compound, space group, system, method, remark, result
gaseous RuOF2⁺, -, "quartet, cation of: difluorooxoruthenium", ωB97X-D3(BJ), a ground state's spin is unsure, Ru–O distance 1.626 Å; r(Ru-F) (center to ligand) 1.773 Å; ∠F–Ru–F 131 deg; narrowest F–Ru–O angle 114 deg; maximum F-Ru-O angle 115 deg
transition state of the gas-phase oxygen transfer RuO4 + CO → RuO3 + CO2, -, singlet PES, ωB97X-D3(BJ), spin-contaminated, breaking Ru–O bond length 1.78 Å; order of the breaking ruthenium-oxygen bond from Mayer analysis 1.06; forming C–O bond length 1.76 Å; MBO of the forming C–O bond 0.45
gas-phase reaction Ru(C2H5)Cp(CO)2 + Si(OH)(CH3)(OSiH3)2 → Ru(OSi(CH3)(OSiH3)2)Cp(CO)2 + C2H6, -, second reactant: a molecular model of a silanol beside a methyl; surface modeled: a low-k organosilicate, ωB97X-D3(BJ), -, d(Ru–O) of the new bond in the first product 2.05 Å; Mayer bond order (MBO) of the newly formed Ru–O bond in the first product 0.63; first product's Hirshfeld charge on ruthenium 0.41 e; new H–C bond length in the second product 1.10 Å; H–C Mayer bond order in the second product (new bond) 0.98
gaseous Ru(dmae), -, name: (2-dimethylaminoethoxo)ruthenium, ωB97X-D3(BJ), a ground state's spin is unsure, Ru–O distance 1.904 Å; Ru–N distance 2.084 Å; bond angle ∠(N–Ru–O) 87 deg
gas-phase protolysis Ru(EtCp)(dmpd) + CH3OH → Ru(CH3O)(dmpd) + EtCpH, -, "EtCpH: 1-ethylcyclopentadiene, dmpd: 2,4-dimethylpentadienyl", ωB97X-D3(BJ), -, d(Ru–O) of the new bond in the first product 1.87 Å; Mayer bond order (MBO) of the newly formed Ru–O bond in the first product 0.77; first product's Hirshfeld charge on ruthenium 0.42 e; new H–C bond length in the second product 1.11 Å; H–C Mayer bond order in the second product (new bond) 0.92
gaseous RuO2H2⁻, -, "doublet, anion of: dihydridodioxoruthenium", ωB97X-D3(BJ), -, r(Ru-O) (center to ligand) 1.712 Å; r(Ru-H) (center to ligand) 1.591 Å; ∠H–Ru–H 87 deg; bond angle ∠(H–Ru–O) 109 deg; ∠O–Ru–O 128 deg
gaseous Ru(OH), -, name: hydroxoruthenium, ωB97X-D3(BJ), -, Ru–O distance 1.905 Å
gaseous RuOBr, -, name: bromooxoruthenium, ωB97X-D3(BJ), a ground state's spin is unsure, Ru–O distance 1.662 Å; Ru–Br distance 2.359 Å; bond angle ∠(Br–Ru–O) 123 deg
Cu, Fm-3m, "Ru-O pair (Ru on Cu's site and interstitial O), 108-site supercell", r²SCAN, -, Ru–O distance in the lowest-energy configuration found 2.00 Å
intermediate of the gas-phase reaction RuO4 + Si(NH2)3 → RuO3 + Si(O)(NH2)3, -, "doublet, with both the old and the new bonds; second reactant: a molecular model of a K centre, which is a threefold Si with an unpaired electron; surface modeled: silicon nitride", ωB97X-D3(BJ), -, Ru–O distance (bond broken in the reaction) 1.83 Å; Mayer bond order (MBO) of the Ru–O bond cleaved during the reaction 0.90; d(Si–O) for the bond formed by the reaction 1.70 Å; Mayer bond order for the silicon–oxygen bond established in the course of the reaction 0.90
transition state of the gas-phase silylation Ru(acac)2(CO)2 + SiH4 → Ru(SiH3)(acac)(CO)2 + Hacac, -, "singlet path; Hacac: acetylacetone (enol), acac: acetylacetonate", ωB97X-D3(BJ), -, breaking Ru–O bond length 2.08 Å; order of the breaking ruthenium-oxygen bond from Mayer analysis 0.48; breaking H–Si bond length 1.83 Å; order of the breaking hydrogen-silicon bond from Mayer analysis 0.23; forming Ru–Si bond length 2.46 Å; MBO of the forming Ru–Si bond 0.76
gaseous RuO⁺, -, "doublet, cation of: ruthenium monoxide", ωB97X-D3(BJ), a ground state's spin is unsure, Ru–O distance 1.585 Å
gaseous Ru(OAc)3, -, name: tris(acetato)ruthenium, ωB97X-D3(BJ), -, r(Ru-O) (center to ligand) 2.065 Å; smallest O–Ru–O bond angle 63 deg; widest angle at ruthenium between two Ru–O bonds 167 deg
gaseous RuOI, -, name: iodooxoruthenium, ωB97X-D3(BJ), a ground state's spin is unsure, Ru–O distance 1.664 Å; Ru–I distance 2.525 Å; bond angle ∠(I–Ru–O) 120 deg
gas-phase reaction RuCp2 + Si(OH)(NH2)3 → Ru(OSi(NH2)3)Cp + CpH, -, second reactant: a molecular model of a silanol on nitride; surface modeled: silicon nitride, ωB97X-D3(BJ), "the new group bends back onto the metal, which a surface may not allow", d(Ru–O) of the new bond in the first product 2.01 Å; Mayer bond order (MBO) of the newly formed Ru–O bond in the first product 0.57; first product's Hirshfeld charge on ruthenium 0.34 e